Formula; Space group; System; Functional; Remark; Result
Cd₄Zn₂STe₅; P3m1; -; hybrid DFT (HSE06); -; calculated band gap 1.0 eV
Hf₂PdIn; P4/mmm; -; WC; -; volume 19 Å³/atom
Rb3AgBr2; I4/mmm; -; MACE-MPA-0 (machine-learned potential); without LO-TO splitting; highest zone-center phonon frequency 86 cm-1
GePTe₃; R3̄; biaxial ε_∥ = -3%, (0001) plane; DFT-LDA; -; volume 27 Å³/atom